crystal, symmetry, case, functional, smallest-magnitude principal value of the ¹³C hyperfine tensor [MHz], middle principal component of the carbon-13 HFC tensor (ordered by magnitude) [MHz], ¹³C hyperfine principal value Azz (largest in magnitude) [MHz], core spin-polarisation contribution to the ¹³C Fermi contact term [MHz]
cubic diamond (carbon), -, "(Mg_C + Sn_C) complex, charge +1, spin 1/2, about Cs symmetry, nucleus: C with 4 C at 1.52 to 1.55 Å, 2.37 Å from the atom with the most spin, mean of 4 alike", HSE06 hybrid DFT, 5.18, 5.30, 12.7, -2.48
3C-SiC, F-43m, "Ru on Si's site, 3C polytype, charge +1, spin 1/2, about D2d symmetry, nucleus: C with 4 Si at 1.88 to 1.89 Å, 4.75 Å from the atom with the most spin, mean of 4 alike", HSE06 hybrid DFT, 2.50, 2.55, 4.94, -0.65